{"compound": "trigonal Au2 Ba3 P4 Zn2", "space_group": "P-3m1, #164", "method": "OFR2", "N(E) within ~0.4 eV of E_F [states/eV per atom]": 0.170}
{"compound": "beta-ZrSi", "space_group": "Cmcm, #63", "system": "Cd_Zr defect, 12.5% Cd substitution", "method": "r²SCAN+SOC", "N(E) within ~0.4 eV of E_F [states/eV per atom]": 0.376}